According to r2SCAN+SOC, orthorhombic SrLuCuSe₂S (space group Cmcm) has a spin-orbit splitting energy Δ_0 of the valence band of 0.12 eV, a valence-band spin splitting of 0.00 meV, a k-linear spin-splitting coefficient of the valence band of 0.00 eV Å, a spin splitting of the conduction band of 0.00 meV and a CB spin-splitting coefficient α of 0.00 eV Å. According to r2SCAN, tetragonal W₂SiP (space group P4mm) has a volume per atom of 13.9 Å^3/atom. At the r2SCAN level, triclinic BaCuZn₂F₈ (space group P-1) shows a bulk elastic modulus of 43 GPa. At the r2SCAN+rVV10 level, monoclinic SnAs₄S₇ (space group P2₁/m) shows a mean atoms-in-molecules (AIM) basin volume for Sn of 20.9 Å3, a mean atoms-in-molecules (AIM) basin volume for As of 18.3 Å3 and a mean atoms-in-molecules (AIM) basin volume for S of 25.0 Å3. According to r2SCAN, Sc2HfIr3 (space group Cmmm) has a calculated band gap including spin-orbit coupling of 0.00 eV. At the r2SCAN+rVV10 shifted to the HSE06 gap level, triclinic Tl₅NpS₅ (space group P-1) shows a calculated absorption threshold measured from the band-gap energy of 0.35 eV, an energy at which direct absorption first reaches 10 per micrometre of 2.04 eV, an α_dir(589 nm) of 13 per μm and an ideal PCE at 0.5 μm absorber thickness (direct transitions only) of 23.4 %. At the r2SCAN level, triclinic Eu₂As₆O₁₁ (space group P1) shows a magnetization M of 0.74 Bohr magnetons per atom. At the HSE06 level, trigonal ScPaGeO₆ (space group P-31c) shows a calculated direct band gap of 4.76 eV, a calculated band gap including spin-orbit coupling of 4.62 eV and a calculated spin-orbit-corrected direct band-gap energy of 4.65 eV. According to r2SCAN, orthorhombic Mg₂GaSbN₄ (space group Pmn2₁) has a mean atoms-in-molecules (AIM) basin volume for Mg of 5.3 Å3, a mean atoms-in-molecules (AIM) basin volume for Ga of 9.7 Å3, a mean atoms-in-molecules (AIM) basin volume for Sb of 13.6 Å3 and a mean atoms-in-molecules (AIM) basin volume for N of 17.2 Å3. According to r2SCAN, the 193Ir Mössbauer parameters of trigonal Co₂RhIr₂ (space group P-3m1) has an Ir isomer shift relative to Ir metal of 0.63 mm/s. According to r2SCAN, Sc2MgRh5B2 (space group P4/mbm) has a Re(ε) at 633 nm of 3.9 and an imaginary part of the relative permittivity at 633 nm of 20. According to r2SCAN, triclinic Cs₂(O₂)F₆ (space group P1) has a [01−1]-direction electron mass of 2.8 m0, an electron effective mass along [100] of 11 m0 and an electron effective mass along a direction 3° from [011] of 42 m0. At the r2SCAN level, monoclinic MgAu₈Al₂ (space group C2/m) shows a small-sphere absorption in water over the 400–700 nm range of 19 μm²/μm³ and a small-sphere absorption in water over the 700–1350 nm range of 2.7 μm²/μm³. According to r2SCAN, hexagonal Ru₆PdP₄ (space group P-6m2) has a calculated energy band gap of 0.00 eV. According to r2SCAN, InHf4N2S (space group P-6m2) has an ε_2^inter(0.5 eV) of 69, an ε_2^inter(0.75 eV) of 44, an ε_2^inter(1 eV) of 41, an ε_2^inter(1.25 eV) of 28, an ε_2^inter(1.5 eV) of 19 and an ε_2^inter(2 eV) of 20. According to r2SCAN, YH3 (space group P63cm) has an average Y Bader charge of 1.97 e and an average H Bader charge of -0.66 e.